Formula; Symmetry; Method; Mean linear thermal expansion from 300 to 800 K [10⁻⁶/K]
HfVF6; Fm-3m, no. 225; PET-OMat corrected by r2SCAN, by classical dynamics; -3.8
ZrVF6; Fm-3m, no. 225; PET-OMat corrected by r2SCAN, by classical dynamics; -4.6
GdAlF6; Fm-3m; PET-OMat corrected by r2SCAN, by classical dynamics; 1.7